{"formula": "bare C54-phase TiSi2(001)", "case": "O atom (bonded to C; O-C 1.15 Å; one of 3 alike) of intact adsorbed W(CO)6, coverage 0.64 per nm²", "xc": "r2SCAN+rVV10", "remark": "the thin slab distorts; the surface is metastable, as it has a lower form; at best metastable, as a reacted form is lower", "height relative to the topmost heavy atom of the surface before adsorption [Å]": 4.4}